Simulation summary

monoclinic HfO2, N–H defect pair (N_i–H_i), N↑ − N↓ equivalent to 0 μB at q = +2 and 1 μB at q = +1, higher-lying local minimum at q = +2 by HSE06 (remark: one charge is never the lowest (negative U)) → mass-weighted structural difference ΔQ = (Σ mi ΔR_i²)^½ between charge states +2 and +1 5.36 amu^½ Å, maximum atomic displacement between charge states +2 and +1 0.65 Å
AlSb (#216), Zn atom occupying an Al lattice site (Zn_Al), 1E20 defects/cc, defect charge -1, free-carrier scattering off by PBEsol (partly with r2SCAN force constants) + T-matrix and Boltzmann transport (remark: the same calculation in r2SCAN missed its lab check on dopants that give free carriers; the defect's scattering is probably a little low) → κL at 200 K 46.2 W m⁻¹ K⁻¹, κL at 400 K 22.7 W m⁻¹ K⁻¹, κL at 600 K 14.6 W m⁻¹ K⁻¹
Rh(PF3)(ads) on PF3-precovered Rh(111) with a PF3 areal density of 3.0 × 10^14 cm⁻², periodic surface cell of 1.01 square nanometres by rev-vdW-DF2 (remark: this method missed its lab check on clean surfaces) → E_form using solid Rh and HF, PH3 and H2 gases as references -1.66 eV
amorphous InGaZnO4, O atom (bonded to 1 In, 1 Ga and 2 Zn; 2.97 Å from the defect) at an O vacancy holding one H (charge +1; as H on metal; the missing O was bonded to 1 Ga and 2 Zn; nearest metals Ga at 1.7 Å, Zn at 2.2 Å, Zn at 2.3 Å, Ga at 3.2 Å and Ga at 3.4 Å) by LAK on r2SCAN geometries (remark: such values missed their lab check; a learned potential made the glass) → nuclear quadrupole coupling constant C_Q of ¹⁷O -2.72 MHz
interstitial hydrogen near the HfO2/Si(001) heterointerface, 3.7 Å into Si from interface 1, upper Si(001)/HfO2 interface, 2 Si bonds at q = +1, 1 Si bonds at q = -1 by HSE06 (remark: one site in one model; a metastable level; this method missed its lab check) → optical (vertical) transition level ε_opt(+1→0) above the valence band edge of Si 0.97 eV, relaxation energy after the vertical transition from charge +1 to 0 0.15 eV, optical (vertical) transition level ε_opt(0→+1) above the valence band edge of Si 0.67 eV, relaxation energy after the vertical transition from charge 0 to +1 0.15 eV, mass-weighted atomic displacement on charge capture or emission, ΔQ (+1/0) 1.7 amu^½ Å
N substituting for O in an orthorhombic Hf0.5Zr0.5O2 stack between TiN(111) electrodes with 5.6 nm⁻² excess O, site coordinated to 2 Hf and 3 Ti, 1.5 Å from the electrode's surface plane at interface 1, 6.3×10¹³ cm⁻² by r2SCAN (remark: one site in one model) → change in the electrode's Bader electron count caused by the defect -0.38, nearest-neighbour distance of the N atom (N–Ti) 2.08 Å, net Bader charge of the N atom -1.84 e
acetylacetone (enol) adsorbed on bare α-quartz SiO2(0001), closed by siloxane bridges, molecularly adsorbed at 0.70 per nm² by RPA@PBEsol//r2SCAN+rVV10 (remark: not checked against measurements) → electronic adsorption energy ΔE_ads, exothermic negative -0.36 eV
rock salt MgO, Cr atom occupying a Mg lattice site (Cr_Mg), charge state +1, 3 unpaired electrons, free-carrier scattering neglected, defect concentration 1 × 10²⁰ cm⁻³ by HSE06 (partly with r2SCAN force constants) + T-matrix and Boltzmann transport (remark: the same calculation in r2SCAN missed its lab check on dopants that give free carriers; the defect's scattering is probably a little low; leaves out scattering by the defect's spin or reorientation) → κL at 200 K 78.3 W m⁻¹ K⁻¹, κL at 400 K 36.5 W m⁻¹ K⁻¹, κL at 600 K 23.1 W m⁻¹ K⁻¹
gaseous Ti(OMe)4(OH2), name: aquatetramethoxotitanium by ωB97M-V//ωB97X-D3(BJ) (remark: not checked against measurements) → IP_vert 9.55 eV, first adiabatic ionization energy 8.36 eV, adiabatic EA (anion relaxes to weakly associated fragments) 0.68 eV, negative-ion vertical detachment energy (ion made up of loosely held fragments) 1.78 eV
H2S on an otherwise clean Ti(0001) surface, molecularly adsorbed at 0.84 per nm² by vdW-DF2 (remark: the same calculation in r2SCAN+rVV10 missed its lab check; at best metastable, as a reacted form is lower in r2SCAN+rVV10) → electronic adsorption energy ΔE_ads, exothermic negative -0.70 eV
outward diffusion of N at the Cu(100) surface, 1.7 N atoms/nm², from its most stable site 2.15 to 4.3 Å deep to that up to 2.15 Å deep by RPBE on rescaled rev-vdW-DF2 geometries → energy barrier for the entire pathway, neglecting zero-point vibrational energy 0.89 eV
gas-phase reaction [Ge(NH2)2]2 → 2 Ge(NH2)2 by a collision-limit estimate on ωB97M(2)//PBE0-D3(BJ) (remark: not checked against measurements; at the collision or kT/h limit) → log10 of the upper-bound first-order rate constant (s⁻¹) in the high-pressure limit at 400 °C 13.1
interstitial H near the a-HfO2/a-InGaZnO4 interface, depth of 5.8 Å in amorphous InGaZnO4 from interface 2, 1 O neighbor(s) in charge state +1, 1 O neighbor(s) in charge state -1 by r2SCAN (remark: one site in one model; one charge is only metastable; the H stays a proton, with its electrons on the stack's own atoms; the same calculation in HSE06 missed its lab check) → thermodynamic transition level ε(+1/-1) relative to the valence band maximum of amorphous InGaZnO4 2.56 eV
CaF2 (Fm-3m), fluorite-type structure, in shear on (001) along [100], other stresses relaxed by r2SCAN (remark: past the first instability in r2SCAN; on a coarse k-mesh that may miss the band edges) → band gap at the r2SCAN maximum stress 7.10 eV
hydrogen at the coincidence-lattice interface of iridium (111) with the nitrogen-terminated (111) face of TiN, one impurity atom per 1.02 nm², near-coincidence match of 16:13 surface cells, in-plane rotation 13.9°, misfit accommodated by straining TiN 0.8% and 0.8% by PBEsol (remark: the same calculation in r2SCAN missed its lab check; an idealized interface, with no sites tried inside the TiN) → ΔW_sep per solute atom (Rice-Wang), solute on the TiN fracture surface, negative for embrittlement -1.19 eV
zinc blende BN, vacancy–O defect pair (V_N–O_N), lowest formation energy configuration for each q by HSE06 (remark: the pair may not be bound; not checked against measurements) → lowest principal elastic dipole moment at charge +2 and EF = Ev (positive sign: defect expands the lattice) -1.8 eV, median eigenvalue of Pij for q = +2 and EF = Ev (positive = lattice expansion) 0.5 eV, largest principal value of the elastic dipole tensor in charge state +2 with the Fermi level at the VBM (positive for lattice expansion) 1.0 eV
gaseous AlCl(OiPr), name: chloro(isopropoxo)aluminium by ωB97M-V//ωB97X-D3(BJ) → weight of Al-centered 3s orbitals in the vertical-ionization hole orbital 48 %, weight of Al-centered 3p orbitals in the vertical-ionization hole orbital 25 %, weight of Cl-centered 3p orbitals in the vertical-ionization hole orbital 14 %, weight of the vertical-ionisation hole orbital outside the span of the occupied free-atom shells 6 %, r.m.s. radius of the orbital that loses an electron on vertical ionisation 1.8 Å
Cu2Al3 (P-3m1), stoichiometric crystal by r2SCAN + transition-state theory with r2SCAN vibrations (remark: this method missed its lab check on diffusion in compounds; a lower path may exist) → diffusion activation energy Q of Cu in the c direction at 300 °C (net atomic transport, not tracer) 1.52 eV, base-10 logarithm of the net-transport diffusion coefficient of copper along [001], as distinct from its tracer value, in cm²/s at 100 °C -22.3, base-10 logarithm of the net-transport diffusion coefficient of copper along [001], as distinct from its tracer value, in cm²/s at 300 °C -15.1, base-10 logarithm of the net-transport diffusion coefficient of copper along [001], as distinct from its tracer value, in cm²/s at 400 °C -13.1, Arrhenius pre-exponential term for net Cu transport diffusivity along [001], not tracer diffusivity 0.02 cm²/s, activation volume ΔV* of the net-transport diffusion coefficient of Cu along c (not the tracer coefficient) 1.11 atomic volumes
the gas-phase reaction BiH2(SiH3) → BiH2 + SiH3 by ωB97M(2)//PBE0-D3(BJ) (remark: not checked against measurements) → BDE_298 220.7 kJ/mol
cyclo[CH(O)CH2CHCHCHCH]* + O* → cyclo[CCH2CH(O)CHCHCH]* + OH* on Mo(110) by optB88-vdW//rev-vdW-DF2 (remark: not checked against measurements) → surface reaction energy ΔE, each adsorbate in its own cell 0.76 eV
rutile TiO2 (#136), Ag atom occupying a Ti lattice site (Ag_Ti), growth conditions chosen to minimise the dopant's formation energy, chemical potentials of 0 eV (Ag) and -7.76 eV (Ti) referenced to the elements by r2SCAN with HSE06 band edges (remark: not checked against measurements) → charge-state +1 formation energy (EF at the VB maximum) 2.80 eV, charge-state 0 formation energy (EF at the VB maximum) 3.60 eV, charge-state -1 formation energy (EF at the VB maximum) 4.59 eV, charge-state -2 formation energy (EF at the VB maximum) 6.04 eV, charge-state -3 formation energy (EF at the VB maximum) 7.90 eV, formation energy for EF in the middle of the band gap 2.66 eV
dissociative ionization of gaseous Rh(PF3)3 by electron impact to give Rh(PF3)2 + PF3⁺ + 2 e⁻ by ωB97M-V//ωB97X-D3(BJ) (remark: not checked against measurements) → thermochemical reaction threshold ΔE(0 K) 12.68 eV
an extra Zn atom in hydrogenated amorphous silicon nitride (SiN:H) with 20% H, charge 0, mean over cells' lowest sites by r2SCAN (remark: the glass is a bond-switching model; the guest binds to a flaw of the glass in some cells) → electrons lost by Zn according to Bader charge analysis 0.99 e, total magnetic moment 0 μ_B
decomposition of adsorbed CHNC(CH3)NC to adsorbed CH3C(N)NC and adsorbed CH on the Ir(111) surface by rev-vdW-DF2 → length of the breaking N-C bond in the transition state 2.10 Å, imaginary frequency of the transition state (magnitude, rigid slab) 435 cm⁻¹, net Bader charge of the adsorbate at the transition state -0.79 e, E_ZPE(TS) − E_ZPE(IS) -0.09 eV